## Ba<sub>2</sub>O<sub>9</sub>Ru<sub>3</sub>(111) surface in I23, No. 197, terminated by 3 O, with Ru<sub>3</sub>O<sub>6</sub> beneath
DFT (r2SCAN) results
work function Φ: 4.82 eV

## Ca5Pd2In in I4/mcm, (110) surface, ending in Pd over Ca4Pd2
DFT (r2SCAN) results
work function Φ: 3.26 eV

## As<sub>2</sub>Sc<sub>3</sub>Te(10-11) surface in P6<sub>3</sub>/mmc, No. 194, terminated by Te (out of AsTe), with Sc (out of 3 Sc), Sc, As (out of AsTe) and As beneath
DFT (r2SCAN) results
work function Φ: 4.15 eV

## Mn<sub>6</sub>N(131) surface in C2/m, No. 12, terminated by 3 Mn, with N beneath
DFT (r2SCAN) results
work function Φ: 4.08 eV

## CeRu4P12 in Im-3, (211) surface, ending in half a plane of P over P, P, P and Ru2P2
DFT (r2SCAN) results
work function Φ: 4.96 eV

## AgCaPd<sub>4</sub>(100) surface in F-43m, No. 216, Ag-terminated, with 2 Pd beneath
DFT (r2SCAN) results
work function Φ: 4.51 eV

## O<sub>6</sub>SnV<sub>2</sub>(10-12) surface in P-31m, No. 162, O-terminated, with V, O and O beneath
DFT (r2SCAN) results
work function Φ: 5.70 eV

## η-carbide-type Ir<sub>2</sub>OTi<sub>4</sub>(100) surface, terminated by 4 Ti, with Ti beneath
DFT (r2SCAN) results
work function Φ: 3.72 eV